## β-Si<sub>3</sub>N<sub>4</sub>(0001) (NH<sub>2</sub>: 6.0 nm⁻², NH: 6.0 nm⁻²), band of the symmetric N-H stretch of weakly hydrogen-bonded NH2 bonded to Si (2 modes per cell) at the reacting site after the step N-MoF5* + NH3 → N-MoF4(NH2)* + HF (earlier: MoF6 binds at N-H and loses F as HF; one surface proton had also moved), 1.5 nm² cell
r2SCAN+rVV10 results
remark: such values missed their lab check in r2SCAN+rVV10; the product may have lower forms
harmonic wave number of the lowest-energy mode in the band: 3494 cm-1
highest harmonic frequency in the band: 3510 cm-1

## α-cristobalite SiO<sub>2</sub>(101) surface with 4.9 single silanol groups per nm², band of the Si-O stretch of OH bonded to Si (mixed with the bend of OH bonded to Si; motion of the slab's own bonds; 5 modes per cell) at the reacting site before the step O-H* + GaMe3 → O-GaMe2* + CH4, 1.6 nm² cell
r2SCAN+rVV10 results
remark: such values missed their lab check in r2SCAN+rVV10
harmonic wave number of the lowest-energy mode in the band: 891 cm-1
highest harmonic frequency in the band: 957 cm-1